1. monoclinic Ga₂InAs₂P (space group Cm, no. 8): PET-OMAD-S (machine-learned potential) volume per atom 23.6 Å³ per atom
2. AlTe (space group Fm-3m): PET-OMat-S (machine-learned potential) (remark: without LO-TO splitting) highest-frequency Γ mode without LO–TO splitting 135 cm-1
3. ScRhFeCd (space group F-43m): HSE (remark: doubtful: the run may have ended in a false, metastable or unconverged electronic or spin state) lowest zone-center optical phonon frequency (negative if imaginary) -140.2 cm-1
4. KTaAs2 (space group I-42d): evGW0@r2SCAN calculated band gap E_g 1.19 eV
5. wurtzite BP, uniaxial strain ε = +0.8% along [0001]: GGA-PBEsol calculated band gap E_g 0.81 eV; vs observed: unstrained BP (F-43m): band gap 2.0 eV (298 K)
6. NbRhSi (space group F-43m): GGA-PBEsol elastic tensor component C44 99.87 GPa, Voigt-Reuss-Hill Poisson ratio ν_VRH 0.321, isotropic aggregate V_P 6.450 km s⁻¹, shear sound speed (polycrystalline) 3.309 km s⁻¹, Debye temperature from elastic constants 432.1 K
7. CdZn2SSe2 (space group Cm), +3% uniaxial strain along [100]: AM05 calculated E_g (direct) 0.861 eV
8. tetragonal GaAg₂BS₄ (space group I4̄, no. 82): LDA volume per atom 17.8 Å³ per atom
9. monoclinic ordered PbS₀.₂Te₀.₈ (space group C2/m, no. 12): r²SCAN (remark: doubtful) m_e* 0.17 m_e
10. LaCoP (space group I41md): HSE (remark: doubtful: a missing or small moment may come from starting with too little spin, or none) formation energy from the elements -0.86 eV per atom
11. monoclinic Rb₂GeSeTe (space group P2₁/m, no. 11): r²SCAN directional harmonic mean hole mass ⟨1/m_h*⟩⁻¹ 0.607 m_e, isotropic shear modulus μ (Hill approximation) 3.75 GPa, isotropic Young's modulus in the Voigt–Reuss–Hill (VRH) scheme 10.13 GPa, Voigt-Reuss-Hill Poisson ratio ν_VRH 0.350, isotropic aggregate V_P 2.100 km s⁻¹
12. CsPbInCl6 (space group P312), -2.4% uniaxial strain along [11-20], other dimensions held: GGA-PBEsol (remark: without LO-TO splitting) highest-frequency Γ mode without LO–TO splitting 259 cm-1